DFT results

[r²SCAN] Ni2P2Sc [I4/mmm, no. 139]: volume per atom = 12.9 Å^3/atom
[r²SCAN] CuGeSr [I4_1md, no. 109], (110) facet, 6.1 Å slab: DOS near EF (about ±0.2 eV) = 0.708 states/eV per atom
[LDA] ClHOTh [R-3m, no. 166], sheet, N = 3 layers: theoretical lowest direct bandgap = 3.833 eV
[r2SCAN+SOC] W6Mo [I4/mmm], (101) surface, 9.4 Å film: WF = 4.04 eV
[HSE] PtNi5 [P4/mmm], (110) surface, 5.5 Å film (remark: doubtful: the run may have ended in a false, metastable or unconverged electronic or spin state): WF = 4.40 eV
[r2SCAN+D4+SOC] In2SbSe [P4/mmm, no. 123], (110) facet, 5.9 Å slab (remark: doubtful): WF = 4.76 eV
[MACE-MPA-0 (machine-learned potential)] N2ScTi2 [Immm, no. 71], (010) facet, 4.1 Å slab: γ_surf = 1.70 J/m^2
[BEEF-vdW] Ga2Ir3Zn [P4/mmm, no. 123], Cd_{Zn} defect, 1-in-4 replacement (remark: doubtful: it includes the strain energy of another functional's geometry): substitution energy E_sub = 1.17 eV